Within HSE06, SrLaAg₂Sb₂ (strontium lanthanum silver antimonide) [P3̄m1] is found to have a frequency of the lowest Γ-point optical mode (negative values denote imaginary frequencies) of 59.54 cm⁻¹.

Ag3 O4 Sb1 [P4̄3n] (+2% [110] uniaxial strain) was studied in PET-OMat-S (machine-learned potential) (remark: without LO-TO splitting), where its maximum zone-center phonon frequency (no LO-TO splitting) equals 647 cm⁻¹.

Within PET-OMAD-S (machine-learned potential), TiTaW4 [Cmmm] (remark: without LO-TO splitting) is found to have a maximum zone-center phonon frequency (no LO-TO splitting) of 249 cm⁻¹.

HfRhSi₂ (hafnium rhodium silicide) [Pmn2₁] was studied in r2SCAN, where its volume equals 14.9 Å^3/atom.

Within r2SCAN, C1 N1 Ti2 W2 [Imm2] is found to have an electron-phonon coupling constant λ of 0.848 and an electron MFP at 300 K of 2.278 nm.

Within rev-vdW-DF2, Pb3PtS7Te [R3m] is found to have a shear modulus (VRH average) of 4.64 GPa, a Young's modulus (Voigt–Reuss–Hill average) of 13.16 GPa, an elastic stiffness c11 of 45.66 GPa, an elastic stiffness c12 of 24.37 GPa, an elastic stiffness c13 of 18.84 GPa and an elastic stiffness c33 of 31.97 GPa.

Within SevenNet-0 (machine-learned potential), K₂LiYI₆ (potassium lithium yttrium iodide) [Fm3̄m] is found to have a volume of 42.4 Å^3/atom.

Mg₂Zn₃Se₅ (magnesium zinc selenide) [R3m] was studied in LDA, where its ΔEf equals -0.83 eV atom⁻¹.